Sc4AsS3 (space group I4/mmm); PBEsol; G-modulus: 60 GPa; Young's modulus: 151.7 GPa
Fe3Co4Si (space group I4/mmm); r2SCAN; G-modulus: 122 GPa; Young's modulus: 306 GPa